HISS gives C_i near the SiO<sub>2</sub>/4H-SiC(1-100) interface (0.1 Å into the amorphous SiO2 from interface 1, bonded to 1 C + 1 O + 1 Si at charge +2, bonded to 1 C + 3 Si at charge -2) (remark: one site in one model; one charge is only metastable; the same calculation in HSE06 missed its lab check) a (-1/-2) charge transition level above the VBM of 4H-SiC of 3.92 eV.